Simulation summary

We ran r²SCAN on interstitial carbon near the 4H-SiC(1-100)/SiO2 interface (1.2 Å into the amorphous SiO2 from interface 2, bonded to 1 C + 3 Si at charge +2, bonded to 4 Si at charge -2) (remark: one site in one model; shallow levels aren't counted; includes a wider rearrangement of the stack; the defect moves or rebonds away from this site) and found that its stable charge with the Fermi level at the VBM of 4H-SiC is 1 e and its stable charge with the Fermi level at the CBM of 4H-SiC is -1 e.